DFT results

| formula | symmetry | theory | remark | calculated E_gap [eV] |
|---|---|---|---|---|
| Hg2Cd3TeS4 | I-4m2 | QSGW | - | 1.1 |
| AuInO₂F₂ | P2/m | G0W0 with spin-orbit coupling | - | 3.4 |
| LaBe3H9 | C2221 | DD-r2SCANH with spin-orbit coupling | - | 5.3 |
| Al4BiSb3 | I-42m | HSE06 with spin-orbit coupling | - | 1.2 |
| CsCa₂Cl₅ | Cmmm | hybrid DFT (HSE06) | - | 6.4 |
| Al₂CS | I4̄2d | r2SCAN+rVV10 | - | 2.0 |
| Bi7Cu8Au(P2Se6)8 | C2 | HSE06+D3 | - | 0.7 |
| BaSe3S4 | P3 | hybrid DFT (HSE06) | - | 2.1 |
| Cr₂HfO₈ | P1̄ | hybrid DFT (HSE06) | - | 3.2 |
| Ga7Te10 | R32 | hybrid DFT (HSE06) | - | 1.6 |
| B₄As₃P | Pmn2₁ | hybrid DFT (HSE06) | - | 1.7 |
| Ti2OsIr2Ge2 | I-42d | DFT (r2SCAN) | - | 0.4 |
| ordered ZnZr₀.₅Ti₀.₅N₂ | Pc | hybrid DFT (HSE06) | - | 2.7 |
| Cs₃Ga₁₃As₁₀ | R3̄ | hybrid DFT (HSE06) | - | 0.8 |
| Ba₂SrMgTa₂O₉ | P3̄m1 | hybrid DFT (HSE06) | - | 4.8 |
| GdAg₈Cd₃InSn₃Te₁₂S₄ | Pm | hybrid DFT (HSE06) | - | 0.7 |
| Mg3CdZn2As4 | P42mc | G0W0 with spin-orbit coupling | - | 1.0 |
| Al4Ge3SiTe4 | R-3m | hybrid DFT (HSE06) | - | 1.2 |
| Ca2AgAsSe | P-6m2 | DFT (r2SCAN) | - | 0.8 |
| LuF3 | P-3c1 | DFT (r2SCAN) | - | 8.7 |
| CaLaPTe | R3m | HSE06+D3 | - | 1.2 |
| ErPdSn | Pnma | DFT (r2SCAN) | 4f levels left out | 0.0 |
| ordered BeSe₀.₃₇₅S₀.₆₂₅ | P3m1 | hybrid DFT (HSE06) | - | 3.8 |
| AgCu2NbTe4 | P-42m | HSE06 with spin-orbit coupling | - | 1.4 |